C [Fd-3m], Al on C's site next to B on C's site, charge +1, spin 1/2, about Cs symmetry, nucleus: C with 3 C at 1.50 to 1.52 Å and 1 Al at 1.80 Å, 2.88 Å from the atom with the most spin, mean of 2 alike
functional: HSE06 hybrid DFT
remark: probably depends on the cell's size
principal ¹³C hyperfine value (smallest in size): -0.45 MHz
principal ¹³C hyperfine value (middle in size): -0.68 MHz
principal ¹³C hyperfine value (largest in size): 20.2 MHz
core-polarization part of the isotropic ¹³C hyperfine coupling: -7.62 MHz

h-BN [P63/mmc], Be on B's site next to C on N's site, at the measured lattice, charge 0, spin 1, about C2v symmetry, nucleus: C with 2 B at 1.50 Å and 1 Be at 1.76 Å, part of the defect and with the most spin
functional: HSE06 hybrid DFT
remark: the ground state is unsure
principal ¹³C hyperfine value (smallest in size): -33.5 MHz
principal ¹³C hyperfine value (middle in size): 62.1 MHz
principal ¹³C hyperfine value (largest in size): 70.5 MHz
core-polarization part of the isotropic ¹³C hyperfine coupling: -74.2 MHz

4H-SiC [P63mc], Hg on Si's site, 4H polytype, charge +1, spin 3/2, on the hexagonal site of Si, about C3v symmetry, nucleus: C with 3 Si at 1.86 Å and 1 Hg at 2.19 Å, with the most spin, mean of 4 alike
functional: HSE06 hybrid DFT
principal ¹³C hyperfine value (smallest in size): -2.41 MHz
principal ¹³C hyperfine value (middle in size): -2.67 MHz
principal ¹³C hyperfine value (largest in size): 35.2 MHz
core-polarization part of the isotropic ¹³C hyperfine coupling: -16.6 MHz

Si2N2O [Cmc21], C on N's site next to N on O's site, charge +1, spin 1/2, about C1 symmetry, nucleus: C with 1 N at 1.48 Å and 3 Si at 1.83 to 2.02 Å, part of the defect, 1.48 Å from the atom with the most spin
functional: HSE06 hybrid DFT
principal ¹³C hyperfine value (smallest in size): -20.8 MHz
principal ¹³C hyperfine value (middle in size): -23.2 MHz
principal ¹³C hyperfine value (largest in size): 62.5 MHz
core-polarization part of the isotropic ¹³C hyperfine coupling: -30.4 MHz